Computed values

- CaYCu<sub>4</sub> (space group Immm): r²SCAN principal component of the electric field gradient at the calcium site -1.45 ×10²¹ V/m², Ca-site field-gradient asymmetry parameter 0.95, Ca quadrupolar coupling magnitude 1.43 MHz, highest nuclear quadrupole resonance frequency of calcium 0.277 MHz, principal component of the electric field gradient at the yttrium site 3.03 ×10²¹ V/m², Y-site field-gradient asymmetry parameter 0.73
- Hf<sub>2</sub>Rh<sub>3</sub>Zn<sub>2</sub> (space group C2/m): r²SCAN imaginary dielectric function ε<sub>2</sub> (interband only) at 3 eV 13, imaginary dielectric function ε<sub>2</sub> (interband only) at 5 eV 14
- SrCd<sub>2</sub>CoF<sub>8</sub> (space group P2/m): r²SCAN+U energy above the convex hull 50 meV atom⁻¹, density 5.53 g/cc
- Rb2SnBrCl5 (space group I4mm): r²SCAN+rVV10 closest Sn–Cl contact distance 2.44 Å, closest Sn–Br contact distance 2.59 Å, closest Rb–Br contact distance 3.58 Å